First-principles data

With r²SCAN, we obtain for a (101̄0) slab of wurtzite BeTe in P6₃mc, hexagonal (atoms: as cut) a semilocal IP of 4.96 eV and an EA (semi-local DFT) of 2.38 eV.
Calculations on a (110) slab of tetragonal ordered Mg₀.₅Cd₀.₅Te in I4̄2d, tetragonal with r2SCAN+rVV10 yield a semilocal IP of 5.85 eV and an EA (semi-local DFT) of 3.60 eV.
Calculations on a (001) slab of triclinic Sr₄Bi₂ScAlO₁₂ in P1̄, triclinic (against: water) with r2SCAN+rVV10 (remark: from the mean of two faces 2.0 eV apart) yield a semilocal IP of 5.27 eV and an EA (semi-local DFT) of 3.16 eV.
With r2SCAN+rVV10, we obtain for a (110) slab of quaternary Heusler TiFeCoAl (atoms: as cut) a semilocal IP of 4.91 eV and an EA (semi-local DFT) of 4.47 eV.
With r2SCAN+U+rVV10, we obtain for a (112̄3) slab of rhombohedral Ti₃W(PO₄)₆ in R3, rhombohedral (remark: a learned potential puts a cut that couldn't be used 0.29 J/m² lower) a semilocal IP of 8.91 eV and an EA (semi-local DFT) of 5.88 eV.
Calculations on the (0001) surface of In2Ga2O3(AsO4)2 in P321 with r2SCAN+rVV10 yield a semilocal IP of 9.66 eV and an EA (semi-local DFT) of 8.03 eV.
Calculations on a (112̄0) slab of trigonal LiBaTeI in P3̄m1, trigonal (atoms: as cut, against: InP) with r2SCAN+rVV10 yield a semilocal IP of 4.93 eV, an EA (semi-local DFT) of 1.98 eV, a ΔEc relative to InP without a hybrid functional of 2.34 eV, an Ev(InP) − Ev at the semilocal DFT level of -0.45 eV and a barrier height min(Φe, Φh) from InP at the semi-local DFT level of -0.45 eV.
Calculations on the (100) surface of BiScO4 in I41md with r2SCAN+rVV10 yield a semilocal IP of 7.76 eV and an EA (semi-local DFT) of 7.32 eV.